Simulation summary

Ba2HN [R-3m], holmium-on-barium substitution (Ho_Ba), optimal growth conditions for forming the defect / r²SCAN with HSE06 band edges (remark: further charges may be stable) / formation energy at the VBM for charge state +1 -0.55 eV / formation energy at the VBM for charge state 0 1.43 eV
rutile O2Ti [P42/mnm], titanium interstitial (Ti_i), optimal growth conditions for forming the defect / r²SCAN with HSE06 band edges (remark: further charges may be stable) / defect formation energy E^f for a mid-gap Fermi level -3.84 eV
alpha-quartz GeO2 [P3121], yttrium-on-germanium substitution complexed with an yttrium-on-germanium substitution (Y_Ge–Y_Ge) / HSE06 (remark: Y_Ge can rearrange into a lower defect) / binding energy of the complex for EF = Ev + Eg/2 (energy cost of separating the pair) 0.69 eV / binding energy of the complex for neutral pair from neutral constituents (energy cost of separating the pair) 2.70 eV
SnSe2/ZrSe3 heterobilayer / r²SCAN+rVV10 / interface dipole 0.095 eV